First-principles data

| Formula | Space group | Case | Functional | Remark | Result |
|---|---|---|---|---|---|
| wurtzite Al0.67Sc0.33N(0001) film sandwiched between two Pt(111) electrodes under short-circuit boundary conditions | - | 8 cation planes thick, ordered alloy with zigzag chains of the rarer cation, fcc Pt strained to fit the film, single domain, with In in place of all the outermost cations at its top interface, polarized toward the top interface | RPBE on r²SCAN+rVV10 geometries | the same calculation in HSE06 missed its lab check; a band edge is near the Fermi level in r2SCAN+rVV10, so carriers may spill into the film | n-type Schottky barrier with polarisation pointing away from the interface 1.78 eV; Φn (P pointing toward the interface) 3.01 eV; depth of the valence-band maximum below the electrode Fermi level (P away from the interface) 1.31 eV; hole injection barrier at the electrode to which the polarization points 0.08 eV |
| gallium vacancy near the interface of SiO2 with the two polar faces of Al0.25Ga0.75N | - | 3.9 Å into Al0.25Ga0.75N from interface 2, N-polarity (000-1) face of Al0.25Ga0.75N touching SiO2, 4 bonds to N | TASK | one site in one model; the defect moves or rebonds away from this site; includes a wider rearrangement of the stack; not converged with the cell's size; the same calculation in HSE06 missed its lab check | effective correlation energy U (negative for negative-U behavior), charge state +3 1.05 eV |
| HfO2 | Pca21 | N on O's site, charge +3, at a 3-fold site of O, C1 symmetry | RPBE at r²SCAN's lattice | - | average N–O bond length over 2 bonds to the defect N 1.464 Å |
| gold adatom on a single layer of BiOCl in vacuum, with no substrate | - | - | r²SCAN+rVV10 | depends on the cell's size; the same atoms are lower as another defect; not checked against measurements | binding energy of the free neutral atom to the sheet (positive if bound) 0.83 eV |
| initially clean NbN(100) with 5.2 nm⁻² N exchanged for O | - | removal of one surface atom as NO(g), in-plane supercell area: 0.78 nm2 | r²SCAN+rVV10 | not checked against measurements; an upper bound; the slab may be too thin | lowest removal energy found among the sites, with any ligands supplied by the surface 8.62 eV |
| scandium on the hafnium site near the interface of a-HfO2 on a-SiO2 | - | 0.0 Å into the amorphous HfO2 from interface 2, at a site bonded to 7 O, Fermi level at the VBM of amorphous HfO2, against hcp Sc and hcp Hf | HISS | one site in one model; a hybrid's energy for a metal is a doubtful reference; not checked against measurements | ΔEf, charge state +1 1.30 eV; ΔEf, charge state 0 2.71 eV; ΔEf, charge state -1 3.63 eV |
| outward diffusion of F at the Co/Si-terminated CoSi2(110) surface | - | the most weakly bound atom of an adsorbed layer of 9.9 F atoms/nm² (8 per cell), with the others left on the surface, from its most stable site 2.15 to 4.3 Å deep to that up to 2.15 Å deep | BEEF-vdW + harmonic transition-state theory on rescaled rev-vdW-DF2 geometries and vibrations | not checked against measurements; the shallow and deep sites lie at nearly one depth; the layer reconstructs the surface, and other reconstructions may be lower; a host atom moved far off its site | decimal logarithm of the rate constant k in reciprocal seconds at 200 °C 6.3; decimal logarithm of the rate constant k in reciprocal seconds at 300 °C 7.4; decimal logarithm of the rate constant k in reciprocal seconds at 400 °C 8.2 |
| an extra Pt atom in amorphous W2C | - | relaxed from the largest voids, mean over sites | r2SCAN | this method missed its lab check; a learned potential made the glass; single hops understate the barrier to diffusion | lowest barrier for a single hop 2.44 eV |
| α-Al2O3 with a hydroxylated (0001) facet carrying terminal OH at 5.1 nm⁻² and bridged OH at 5.1 nm⁻² | - | surface Al atom (bonded to 4 O, and to N of the adsorbate; 1.6 Å below the adsorbate-free surface's top heavy atom) beside intact adsorbed aniline, areal coverage of 0.73 per square nanometer | HSE06 ΔSCF on r²SCAN+rVV10 geometries | its calibration, in a metal, may not carry over; at best metastable, as a reacted form is lower; a bond of the surface opens | Al 2p3/2 BE (vs. E_vac of the adsorbate-free surface, one-point calibration to experiment) 80.36 eV |
| reactant complex of the gas-phase abstraction Ni(Me-amd)2 + OH → Ni(CH3NC(CH3)NCH2)(Me-amd) + H2O | - | doublet; Me-amd: N,N'-dimethylacetamidinate | r²SCAN-D4//ωB97X-D3(BJ) | not checked against measurements | enthalpy change from the free reactants at 298 K -198.5 kJ mol⁻¹ |
| decomposition of surface-bound CF3CO to surface-bound CCF3 and oxygen adatom on Rh(100) | - | - | rev-vdW-DF2 | not checked against measurements | reaction energy with each species adsorbed separately -0.23 eV |
| bare Si0.5Ge0.5(100), with buckled dimers (p(2×2)) | - | surface Si atom (bonded to 2 Ge, and to O and Ru of the adsorbate; 0.1 Å below the adsorbate-free surface's top heavy atom) beside reacted RuO4 (split into ORu (on Ge and Si), 2 × O (on Ge and Si) and O (on Si)), coverage 0.82 per nm² | r²SCAN on r²SCAN+rVV10 geometries | one random arrangement of the alloy; other products may be lower | ground-state q_Bader(Si) 1.32 e; Bader atomic charge q(Si) in the core-hole final state, hole charge counted 0.71 e |
| rutile SnO2, clean (110) surface | - | ordered monolayer of the carboxylic acid C12H25NO2 (R-COOH → RCOO* + H*, R = 11-aminoundecyl, H* on a surface anion), molecules packed at 4.66 per nm², 2 to a cell | BEEF-vdW on rev-vdW-DF2 geometries | this kind of calculation missed its lab check; sensitive to the slab's thickness; such changes were mostly too negative; not every molecule is bonded to the surface; protons moved, so the layer isn't quite the equation's product | ΔΦ (vacuum level shift, no band bending) -3.13 eV |
| bare Au(111) | - | etch step CF4(g) → CF3 (on 1 Au) + F (on 3 Au) (CF4 breaking its C-F bond), 1.16 nm² cell | transition-state theory on RPBE//r²SCAN+rVV10 | not checked against measurements | lg(r/s⁻¹) per free surface site at 25 °C, starting from the gas at a pressure of 1 Torr -46.4; lg(r/s⁻¹) per free surface site at 250 °C, starting from the gas at a pressure of 1 Torr -24.4; lg(r/s⁻¹) per free surface site at 600 °C, starting from the gas at a pressure of 1 Torr -12.4 |
| dissociative step O2* → 2 O* on the Ru(10-15) slab precovered to 1.2 dmpd nm⁻² | - | 1.69 nm² cell, dmpd: 2,4-dimethylpentadienyl | harmonic transition-state theory on optB88-vdW//rev-vdW-DF2 | the same calculation in rev-vdW-DF2 missed its lab check on clean surfaces' barriers; any barrier to entering the layer is left out | log10(sr) at 300 °C, with sr the reactive sticking coefficient without blocking by the layer 0.0 |
| GaS monolayer on a polar CuBiP2S6 monolayer | - | √3×√3/1×1 supercell, twist angle 30°, polar layer strained to match, its polarization pointing toward GaS, which is on its Cu side | r²SCAN+rVV10 | not checked against measurements | conduction band edge difference (GaS minus polar layer) -0.077 eV; conduction band minimum of GaS relative to the vacuum level below the polar layer -4.081 eV |
| baddeleyite (zirconium dioxide) | - | Au atom occupying a Zr lattice site, charge +2, spin 1/2, about C1 symmetry, nucleus: O with 4 Zr at 2.16 to 2.28 Å, 2.54 Å from the atom with the most spin | HSE06 | - | spin-up minus spin-down p occupation in the atom's PAW sphere 0.025 electrons |
| reduced-density amorphous SiO2 | - | reaction Si-O + HCl → Si-Cl + H-O of one molecule with one Si-O bond, reactant geometry with the molecule by one typical bond, r(Si–O) = 1.62 Å, θ(Si–O–Si) = 129°, CN(attacked Si) = 4 O, CN(leaving O) = 2 Si | r²SCAN+rVV10 | the glass is a bond-switching model | q_Bader(attacked Si) 3.26 e; Bader effective charge of the departing O atom -1.63 e; QTAIM charge of the molecule's Cl atom -0.31 e; net Bader charge on the transferring H 0.32 e |
| HfZrO4 | Cmmm | Ag on Hf's site, in the growth that favours it most, with chemical potentials relative to the elements of 0 eV for Ag and -9.21 eV for Hf | r²SCAN with HSE06 band edges | the host itself is unstable; the chemical potentials are unsure; not checked against measurements | formation energy at the VBM for charge state +1 2.96 eV; formation energy at the VBM for charge state 0 3.89 eV; formation energy at the VBM for charge state -1 5.07 eV; formation energy at the VBM for charge state -2 6.95 eV; formation energy at the VBM for charge state -3 9.58 eV; formation energy with the Fermi level at midgap 1.64 eV |
| amorphous 1:1:2 indium-gallium-zinc oxide | - | O atom (bonded to 2 Ga and 1 Zn; 3.10 Å from the defect) at an O vacancy (charge +2; the missing O was bonded to 2 Ga and 1 Zn; nearest metals Zn at 2.6 Å, Ga at 2.9 Å, Ga at 3.0 Å, Zn at 3.1 Å and Zn at 3.2 Å) | r2SCAN | not checked against measurements; a learned potential made the glass; includes a lasting rearrangement of the glass; without the cell's charged background, about 0.2 eV higher per unit of positive charge; with the core hole its sign may differ | initial-state O 1s binding energy relative to the average for oxygen in the defect-free film 0.22 eV; initial-state contribution to the O 1s binding energy shift, referenced to the same atom with no defect present 0.00 eV |
| bond-breaking step that turns adsorbed RuH2(PF3) into adsorbed RuH(PF3) plus hydrogen adatom on Al/Ru-terminated RuAl(110) | - | - | harmonic transition-state theory on optB88-vdW//rev-vdW-DF2 | the same calculation in rev-vdW-DF2 missed its lab check on barriers; a ligand is bound by another atom than usual | base-10 logarithm of the forward reaction rate constant in s⁻¹ at 200 °C 12.4; base-10 logarithm of the forward reaction rate constant in s⁻¹ at 300 °C 12.6; base-10 logarithm of the forward reaction rate constant in s⁻¹ at 400 °C 12.7; lg(k_rev/s⁻¹) at 300 °C, site-normalised, unit coverages 9.5 |
| aqueous conversion of [La(SO4)2(H2O)7]⁻ (capped square antiprismatic, singlet, ligand bound by 2 sulfuryl O) to [La(SO4)2(H2O)5]⁻ (capped trigonal prismatic, singlet, ligand bound by 2 sulfuryl O) | - | balanced by liquid water; ligand, in any protonation state: sulfate | LC-ωPBE-D3(BJ)/SMD//B3LYP-D4 with no outer waters | not checked against measurements | standard Gibbs energy change at 25 °C -13.0 kJ mol⁻¹ |
| amorphous InGaZnO4 (a-InGaZnO4) | - | O atom (of those within 4 Å) whose 1s level changes most at an O vacancy (charge +2) | LAK on r²SCAN geometries | such values missed their lab check; a learned potential made the glass; some sites include a lasting rearrangement of the glass | size of the quadrupole coupling C_Q of ¹⁷O, mean over the 11 sites where it's bonded to 1 In, 1 Ga and 2 Zn 2.40 MHz |
| amorphous 1:3:2 indium-gallium-zinc oxide | - | O atom (bonded to 3 In and 1 Zn at 1.98 to 2.21 Å), melt-quench model no. 6, without defects | HSE06 on r²SCAN geometries | such values missed their lab check; a learned potential made the glass; the sign means little, as η is near 1 | nuclear quadrupole coupling constant C_Q of ¹⁷O -2.31 MHz |
| TiAlN2 | I41/amd | I trapped at a vacancy of N, I next to 3 Al and 3 Ti and 10 N, including the vacancy's formation, I taken from HI with release of H2, removed N referred to the pure element | PBEsol on rescaled r²SCAN geometries | not checked against measurements; the small cell strains the trapped impurity, raising its energy | solution energy without ZPE correction 11.80 eV; solution energy including r2SCAN zero-point energy 11.84 eV |
| perfect crystal of C11b MoSi2 | - | (103) planes pulled apart along their normal at 0 K, in-plane lattice constrained, no shear, smallest repeat cell with slip ruled out, positive for tension | RPBE | - | normal stress at 18% elongation 36.6 GPa; normal stress at 18.75% elongation 36.6 GPa; normal stress at 19.5% elongation 36.4 GPa; normal stress at 21% elongation 35.7 GPa; normal stress at 24% elongation 33.6 GPa; normal stress at 27% elongation 30.8 GPa |
| Pt2Si | I4/mmm | free-standing 0.45 nm diameter [001] nanowire, 6 atoms per repeat, as Pt4Si2, 300 K, current along the wire | PBEsol on rescaled r²SCAN geometries | not checked against measurements; partly reconstructed from the ideal cut; gapped, so only thermal carriers conduct and the value is very unsure | ballistic conductance 0.396 G₀; specific ballistic conductance Gb/A 0.198 ×10¹⁵ S/m²; Sharvin conductance per unit area relative to the bulk value 0.198; σ/σ_bulk in the constant relaxation time approximation with τ = τ_bulk 0.0700 |
| aqueous cleavage of the In-O bond of In(OH)2(H2O)-OSn(OH)3 (a cluster model of an oxide of In, Ga, Zn or Sn, such as IGZO or ITO) by H2O2 (keeping its O-O bond) | - | plus 3 explicit H2O, etchant conc. 1 M, route beginning with attachment of the incoming group to the metal | PBE0-D3(BJ)/SMD//B3LYP-D4 | this method missed its lab check; the change with temperature is unreliable; the metal has fewer neighbors than in many solids, so may react far more easily than its film; the metal may hold too few waters; ωB97M-V's barriers on metals are below measured ones; forms with a further bridge, which can be much lower, were left out | base-10 logarithm of the per-bond Eyring rate in s⁻¹ at 80 °C and an etchant concentration of 1 mol L⁻¹ 5.0 |
| clean MgO(100) slab | - | C atom (bonded to N and 3 C; one of 2 alike) of intact adsorbed W(NtBu)2(NMe2)2, areal coverage of 0.57 per square nanometer | PBEsol ΔSCF on r²SCAN+rVV10 geometries | its lab check passed, but had no case like this | C 1s BE (vs. E_vac of the adsorbate-free surface, one-point calibration to experiment) 290.82 eV |
| reaction Hf(MeCp)2(NH)* + H* → Hf(MeCp)(NH)* + MeCpH* on Hf/N-terminated HfN(100) | - | MeCpH: 1-methylcyclopentadiene | r²SCAN+rVV10//rev-vdW-DF2 | this method puts whole depositions too far uphill; an adsorbate's ring lies on the surface, and has nearly left its metal | reaction energy with each species adsorbed separately 0.51 eV |
| 4H-SiC | P63mc | Ti on Si's site next to interstitial N, 4H polytype, charge +2, Cs symmetry, atom: the defect's N, with 1 C, 1 Si and 1 Ti as neighbours | r2SCAN | - | Einstein wavenumber ν̃_E in the stiffest direction with the remaining atoms held fixed 1092 1/cm; ν̃_E (intermediate-stiffness axis, all other atoms fixed) 531 1/cm; Einstein wavenumber along the softest principal axis (all other atoms fixed) 332 1/cm |
| initially clean Al(110) surface with O at a coverage of 4.4 × 10¹⁴ cm⁻² | - | recoil ejection of AlO from the surface, AlO with its shared ligands kicked outward normal to the surface, its Al bonded to 1 surface Al and 3 surface O atoms, its O atoms making 1 bonds to surface Al, Al 0.94 Å under the uppermost atom, 0.90 nm², 0 K, one run at 11.85 eV recoil | r²SCAN molecular dynamics | - | ejection angle from the surface normal as the Al2O clears the surface 28 deg; surface-parallel component of the Al2O translational energy at escape 0.15 eV; kinetic part of the Al2O rovibrational energy at escape 1.95 eV; kinetic energy of the substrate when the Al2O group clears the surface 1.83 eV; largest slab-atom displacement at the moment the ejected Al2O comes clear 2.27 Å |